Calculated properties

crystal	symmetry	case	method	theoretical VBM–CBM gap [eV]	experiment
Cs1 Fe2 Sb2	No. 139	-	DFT-HSE06	0.00	-
VNi6In	P4/mmm	-	DFT-r2SCAN	0.00	-
Ni3B	Cmcm	-	DFT-PBEsol	0.00	Ni3B (Pnma): band gap = 0 eV (a metal, no gap)
Mn5 Mo1 V4	No. 123	(110) facet, 8.1 Å film	HISS	0.00	-